DFT results

BiScSe3 in R-3 by r2SCAN+rVV10 -> density 5.99 g/cm³, energy above competing phases 74 meV/atom, cohesive energy 4.11 eV/atom
CrTa3N6 in Ia-3 by r²SCAN -> density 10.01 g/cm³, cohesive energy 6.77 eV/atom
Li3MnAl3O7 in P2_1 by r2SCAN+U -> density 3.03 g/cm³, energy above competing phases 25 meV/atom
CoAu2Te5 in P-1 by r2SCAN+rVV10 -> density 8.71 g/cm³, energy above competing phases 24 meV/atom, cohesive energy 3.24 eV/atom, states at Fermi level 0.25 per eV per atom
SmAlSF4 in P-42m by r2SCAN+rVV10 -> density 4.83 g/cm³, energy above competing phases 81 meV/atom
ScAlP2 in P3m1 by r2SCAN+rVV10 -> density 2.77 g/cm³, energy above competing phases 241 meV/atom, cohesive energy 4.74 eV/atom
Mg2CoPd in Fm-3m by r²SCAN -> density 5.77 g/cm³, energy above competing phases 161 meV/atom, cohesive energy 3.30 eV/atom, states at Fermi level 0.34 per eV per atom
Bi2RuO5 in Immm by r2SCAN+rVV10 -> density 9.22 g/cm³, energy above competing phases -20 meV/atom, cohesive energy 4.58 eV/atom